DFT results

We ran HSE06 on the O-vacancy pair (O_C–V_Si) in 4H-SiC (4H polytype, charge +1, spin 3/2, on the hexagonal site of C and the quasi-cubic site of Si, about Cs symmetry, nucleus: Si with 4 C at 1.85 to 1.89 Å, 1.85 Å from the atom with the most spin, mean of 4 alike) (remark: a state with opposed spins is lower; not HSE06's ground state; the isotropic part lacks core polarization) and found that its isotropic ²⁹Si hyperfine coupling a is 10.7 MHz and its axial ²⁹Si hyperfine coupling b (A∥ = a + 2b) is 0.27 MHz. We ran r2SCAN on HSE06 geometries on the In-Fe pair (In_Si–Fe_i) in diamond cubic Si (charge +1, spin 2, about Cs symmetry, nucleus: Si with 4 Si at 2.35 to 2.40 Å and 1 Fe at 2.74 Å, 2.74 Å from the atom with the most spin, mean of 2 alike) (remark: the isotropic part lacks core polarization) and found that its isotropic ²⁹Si hyperfine coupling a is -4.77 MHz and its axial ²⁹Si hyperfine coupling b (A∥ = a + 2b) is -1.03 MHz. When Au at an interstitial site in β-Si3N4 (No. 176) (charge -2, spin 1/2, about Cs symmetry, nucleus: Si with 4 N at 1.68 to 1.74 Å, 5.54 Å from the atom with the most spin) is calculated with PBEsol on HSE06 geometries (remark: this charge is never the stable one; the isotropic part lacks core polarization), the isotropic ²⁹Si hyperfine coupling a is -23.9 MHz and the axial ²⁹Si hyperfine coupling b (A∥ = a + 2b) is -1.14 MHz. We ran DD-PBE0 on HSE06 geometries on an Al dopant on a Si site in alpha-quartz SiO2 (No. 154) (charge +1, spin 1, about C2 symmetry, nucleus: Si with 4 O at 1.60 to 1.63 Å, 3.87 Å from the atom with the most spin, mean of 2 alike) (remark: HSE06, which gave the structure, may spread the hole too far; the isotropic part lacks core polarization) and found that its isotropic ²⁹Si hyperfine coupling a is 1.02 MHz and its axial ²⁹Si hyperfine coupling b (A∥ = a + 2b) is -0.23 MHz.